formula & symmetry & case & functional & remark & result \\
\hline
missing O atom with H added, near the boundary of amorphous Al2O3 on amorphous InGa3Zn2O8 & - & 5.2 Å from interface 1 on the amorphous Al2O3 side & HISS & one site in one model; a lower structure may be missing; the passivant doesn't stay bonded at the defect; not checked against measurements & defect passivation energy, H2 molecule reference, mid-gap Fermi level of amorphous InGa3Zn2O8 (negative = energy released) -1.77 eV \\
a-InGaZnO4 cooled at a rate of 270 × 10¹² K/s & - & metal with a share of the trapped electrons at an O vacancy holding one H (charge -1; with two electrons trapped on metals) & r2SCAN ΔSCF & not checked against measurements; a learned potential made the glass; without the cell's charged background, about 0.2 eV higher per unit of positive charge; most sites may ionize in a larger cell; some sites aren't minima in HSE06; most sites include a lasting rearrangement of the glass; most sites are probably less stable than at charge +1 & In 3d binding energy minus its mean value in the defect-free film (averaged over 25 In sites) -0.36 eV; minimum In 3d core-level binding-energy shift over 25 In sites (relative to the In mean in the defect-free film) -0.99 eV; maximum ΔEB(In 3d) over 25 In-occupied sites, referenced to the mean for In in the defect-free film 0.43 eV; In 3d core-level shift (CLS) averaged over the 9 sites with 3 O as bonded neighbours and referenced to the mean In binding energy in the defect-free film -0.35 eV; In 3d core-level shift (CLS) averaged over the 8 sites with 4 O as bonded neighbours and referenced to the mean In binding energy in the defect-free film -0.45 eV; In 3d core-level shift (CLS) averaged over the 6 sites with 5 O as bonded neighbours and referenced to the mean In binding energy in the defect-free film -0.43 eV \\
stack of α-In2Se3 (fourfold side down), α-In2Se3 (fourfold side up) and α-In2Se3 (fourfold side down) (bottom to top) in AbBcA CbAaC BcCaB stacking & - & atomic planes listed from the bottom, A/B/C for anions and a/b/c for cations & HSE06 on r2SCAN+rVV10 geometries & not checked against measurements & calculated bandgap 1.2 eV \\
a-InGaO (In:Ga = 1:1) & - & In atom (bonded to 6 O; 3.88 Å from the defect) at an O vacancy holding two H (charge 0; as two H on metals; the missing O was bonded to 1 In and 2 Ga; nearest metals Ga at 1.8 Å, In at 2.1 Å, Ga at 2.9 Å, Ga at 3.0 Å and Ga at 3.3 Å) & r²SCAN & not checked against measurements; a learned potential made the glass; includes a lasting rearrangement of the glass; with the core hole its sign may differ & initial-state In 1s core-level binding energy shift relative to the In average in the defect-free film -0.04 eV; initial-state chemical shift of the In 1s XPS binding energy from the same atom's defect-free value -0.15 eV \\
otherwise H-terminated Si(110) & - & band of the antisymmetric Si-H stretch of SiH3 bonded to Si (one mode per cell) at the reacting site after the step Si2H6(g) → Si2H5* + H* (at two bonded surface atoms (bare Si and bare Si)), in-plane cell area of 1.3 nm² & GGA-PBEsol & not checked against measurements; the product may have lower forms; rough, from few k-points & infrared intensity per cell, sum of the two in-plane polarizations 88 km/mol \\
a free-standing (101) film of 6 cation layers cut from polar orthorhombic (Pmn21) HfO2 & - & indexed on a 3.4 × 5.1 × 3.8 Å cell, with 1 × (F⁻ added on the positive face and O replaced by F on the negative face) per 26 Å² cell & one-shot HSE06 on r2SCAN+rVV10 orbitals and geometries & not checked against measurements; includes the effect of the field from its faces' net charge; it may have no barrier to the lower form; rough, as the bare film leaves this phase; only metastable & E(modified film + released H2O) − E(bare film + consumed HF), per pair of charges added to the faces 0.137 eV \\
a-GaZnO (Ga:Zn = 1:1) & - & Ga atom (bonded to 4 O; 2.76 Å from the defect) at interstitial H (charge -1; as a hydroxyl; nearest metals Ga at 2.4 Å, Zn at 2.4 Å, Ga at 2.7 Å, Ga at 2.8 Å and Ga at 2.8 Å) & LAK on r2SCAN geometries & such values missed their lab check; a learned potential made the glass; metals trap two of the electrons, and in HSE06 such forms are almost never as stable as charge +1; includes a lasting rearrangement of the glass & C_Q(⁷¹Ga) 16.5 MHz \\
gas-phase ligand redistribution reaction Si(CH3)3(N(CH3)2) + AlCl3 → SiCl(CH3)2(N(CH3)2) + Al(CH3)Cl2 & - & - & PBE0-D3(BJ)//ωB97X-D3(BJ) & not checked against measurements & ΔH‡ (298 K, singlet path, vs. separated reactants) 54.0 kJ mol⁻¹ \\
a Si dangling bond (backed by two N and one O) with B in place of the Si near the interface of Si4O5N2 on Si(001) & - & 4.1 Å into the amorphous Si4O5N2 from interface 1 & r²SCAN & one site in one model; not checked against measurements & passivation reaction energy (negative if exothermic) exchanging atoms with α-rhombohedral B and Si (Fermi level at mid-gap of Si) -0.82 eV \\
S at the Σ13 (431)[-111] symmetric tilt grain boundary in bcc Mo & - & substituting on the most compressed Mo site, one solute atom per 1.01 nm² & r²SCAN & this method missed its lab check & segregation energy from substitutional solution in bulk molybdenum (negative when the solute is bound) -1.94 eV \\
gaseous CClBrI2 & - & name: bromochlorodiiodomethane & B2GP-PLYP-D3(BJ)//ωB97X-D3(BJ) & not checked against measurements & adiabatic ionization potential with rearrangement of the cation 9.08 eV; VEA 1.14 eV; electron affinity E(optimized neutral) − E(optimized anion) 1.83 eV; vertical detachment energy (VDE) of the anion 2.64 eV \\
HMe-amd adsorbed on Co/Si-terminated CoSi(100) & - & HMe-amd: N,N'-dimethylacetamidine & rev-vdW-DF2 & - & d(N_ads–Si_surf), shortest 1.77 Å; d(C_ads–Co_surf), shortest 2.04 Å; d(N_ads–Co_surf), shortest 1.98 Å; largest C-N bond length inside the adsorbate 1.47 Å; d(C–C) in the adsorbate 1.51 Å \\
gaseous GaMe2Ph & - & name: dimethyl(phenyl)gallium & ωB97M-V//ωB97X-D3(BJ) & - & carbon 2p content of the orbital vacated by vertical electron removal 97 %; root-mean-square radius of the orbital emptied on vertical ionisation 1.8 Å \\
NMe3 adsorbed on diamond(100)-(2×1), with one H on each dimer atom & - & coverage 0.99 per nm², intact & r2SCAN+rVV10 & not checked against measurements & E_ads (negative for stable adsorption) -0.37 eV \\
beta-Si3N4(0001) initially bearing 6.0 × 10¹⁴ F/cm² and 6.0 × 10¹⁴ NH/cm², with one N replaced by 3 F at each of 0.7 × 10¹⁴ sites/cm² & - & reaction N(surface) + 3/2 F2(g) → 3 F(surface) + 1/2 N2(g), surface area of 1.50 nm² per cell & RPBE//r2SCAN+rVV10 & not checked against measurements; a rebuilt layer, which a real surface needn't reach & avg. reaction energy, zero to current coverage -9.40 eV \\
alpha-gallium mononitride & - & Ir_Ga, spin magnetic moments of 1 and 2 μB in charge states +1 and 0, respectively & HSE06 & - & mass-weighted lattice relaxation ΔQ between the +1 and 0 charge states 1.63 amu^½ Å; largest single-atom relaxation between charge states +1 and 0 0.15 Å \\
isolated neutral C–Kr diatomic system & - & head-on approach along the lowest potential curve found, at the stated c.m. energy & scalar-relativistic PBE0 & not checked against measurements & distance of closest approach at 1000 eV 0.3861 Å; distance of closest approach at 3000 eV 0.2378 Å \\
Cu (copper) & Fm-3m, No. 225 & (110) biaxial tension, equal in-plane strains, zero out-of-plane normal stress & r²SCAN & - & Cu–Cu bond length (most elongated bond, biaxial strain ε = 0%) 2.527 Å; Cu–Cu bond length (most elongated bond, biaxial strain ε = 0.8%) 2.547 Å; Cu–Cu bond length (most elongated bond, biaxial strain ε = 2%) 2.577 Å; Cu–Cu bond length (most elongated bond, biaxial strain ε = 4%) 2.628 Å; Cu–Cu bond length (most elongated bond, biaxial strain ε = 6%) 2.678 Å \\
a-In–Ga–Zn–O with cation ratio In:Ga:Zn = 1:1:4 & - & O atom (bonded to 1 In and 4 Zn; to 1 In and 3 Zn without the defect; 3.88 Å from the defect) at interstitial H (charge -1; as a hydroxyl; nearest metals Zn at 2.2 Å, Zn at 2.3 Å, In at 2.5 Å, Zn at 2.7 Å and Zn at 2.9 Å) & HSE06 on r2SCAN geometries & such values missed their lab check; a learned potential made the glass; metals trap two of the electrons, and in HSE06 such forms are almost never as stable as charge +1; includes a lasting rearrangement of the glass & C_Q (e²qQ/h) of ¹⁷O 2.36 MHz \\
gaseous V(NEtMe)3 & - & name: tris(ethylmethylamido)vanadium & ωB97M-V//ωB97X-D3(BJ) & spin-contaminated & vanadium 3d content of the orbital vacated by vertical electron removal 82 %; vanadium 4s content of the orbital vacated by vertical electron removal 10 %; root-mean-square radius of the orbital emptied on vertical ionisation 1.2 Å \\
Al5 on θ-TaN(0001) terminated by a full NH layer in place of the next N & - & unreacted adsorbed state & GGA-PBEsol & the same calculation in r2SCAN+rVV10 missed its lab check; an idealized termination; the flat form isn't level & energy of the heaped or upright form less the flat-lying form -2.16 eV \\
polar orthorhombic (Pca21) HfO2 with Gd on 3.12% of the cation sites, Sc on 3.12% of the cation sites and compensating vacancies on 1.56% of the O sites & - & stress-free, one quasi-random Hf30GdScO63 cell, lowest unconstrained path found for polarization reversal in 32 formula units & r2SCAN+rVV10 & 4f levels left out & volume per cation site (TS) 33.09 Å³; calculated bandgap (at the transition state) 3.9 eV \\
Ga-substituted wurtzite Al0.75Sc0.25N (33.3% cation-site substitution) & - & unstressed, one Al20Ga16Sc12N48 SQS, +P to −P along the lowest unconstrained path located, 48 f.u. switched & HSE06 on r2SCAN+rVV10 geometries & not checked against measurements & ΔEsw (switching barrier) 80.2 meV per formula unit \\
germanium-I & - & Cd_Ge, -2 charge state, excluding phonon scattering by free carriers & PBEsol (partly with r2SCAN force constants) + T-matrix and Boltzmann transport & the same calculation in r2SCAN missed its lab check on dopants that give free carriers; the host's gap nearly or wholly closes in this functional; sensitive to a small gap between the defect's levels & critical defect concentration for a 10% drop in κL at room temperature 7.9e+18 per cm³; critical defect concentration for a 50% drop in κL at room temperature 2e+20 per cm³ \\
gaseous Cu(hfac)(N2) & - & hfac: hexafluoroacetylacetonato & PBE0-D3(BJ) & - & r(Cu-O) between the central atom and the ligand 1.942 Å; r(Cu-N) between the central atom and the ligand 1.807 Å; partial charge on the central Cu from IAO population analysis 0.81 e; Q_Bader of the central Cu 0.84 e \\
the reaction RhO(EtCp)* → Rh(EtCp)* + O* on Rh(111) & - & - & harmonic transition-state theory on optB88-vdW//rev-vdW-DF2 & the same calculation in rev-vdW-DF2 missed its lab check on barriers & decadic logarithm of the forward rate coefficient in s⁻¹ at 200 °C 11.5; decadic logarithm of the forward rate coefficient in s⁻¹ at 300 °C 11.8; decadic logarithm of the forward rate coefficient in s⁻¹ at 400 °C 12.0; log10 of the reverse rate constant in s⁻¹ at 300 °C, per site at unit coverages 9.4 \\
hydroxylated α-cristobalite SiO2(101) (single silanols, 4.9 OH/nm²) & - & reaction O-TaCl4* + H → O-TaCl3* + HCl (ligand's removal by a hydrogen atom; following O-H* + TaCl5 → O-TaCl4* + HCl; the grafted Ta is bonded to one O and one OH of the surface), in-plane supercell area of 1.63 nm² & HSE06-D3(BJ)//r2SCAN+rVV10 & - & slab LUMO energy relative to vacuum after the reaction step (any gaseous product removed) -3.15 eV \\
Al(CH3) on RhAl(110) with mixed Al/Rh termination & - & in-plane cell area 1.01 nm² & RPBE//rev-vdW-DF2 & not checked against measurements; at best metastable in rev-vdW-DF2; a forced packing, past saturation & E_form per adsorbate (mean, 10.9 nm⁻², reference states Al(s), CH4(g), H2(g)) 0.71 eV; E_form per adsorbate (mean, 11.9 nm⁻², reference states Al(s), CH4(g), H2(g)) 1.06 eV \\
the gas-phase ion-pair formation e⁻ + ReOF2 → ReOF⁺ + F⁻ + e⁻ & - & - & PBE0-D3(BJ)//ωB97X-D3(BJ) & not checked against measurements & 0 K thermochemical threshold energy 11.24 eV \\
the gas-phase dissociation Mg(NMe2)2 → Mg(NMe2) + NMe2 & - & - & r2SCAN-D4//ωB97X-D3(BJ) & not checked against measurements & D_0 2.54 eV \\
Y-substituted SrHfO3 perovskite (2 Y replacing Sr, 1 Sr vacancy, 8-f.u. cell) & - & most stable of the arrangements considered, mechanically free, symmetry Pm & GGA-PBEsol & not checked against measurements & lowest Γ-point optical phonon frequency (39-atom cell, no LO-TO splitting) 63 cm⁻¹; frequency of the highest zone-center optical mode (39 atoms per cell, no LO/TO splitting) 808 cm⁻¹ \\
2H-MoSe2 (P63/mmc) with V on 3.12% of the Mo sites (5.0×10²⁰ cm⁻³) & - & bulk layered crystal, periodic array of neutral dopants, at the undoped r2SCAN+rVV10 lattice, no spin-orbit coupling & LAK on r2SCAN+rVV10 geometries & not checked against measurements & ratio of doped to pristine band group velocity at the Fermi level, with supercell folding corrected for 0.95; Fermi-surface spectral weight of the unfolded band 73 %; V-projected weight of the band at EF 11 %; percentage contribution of the replaced atom to the undoped band at the Fermi level 2.2 % \\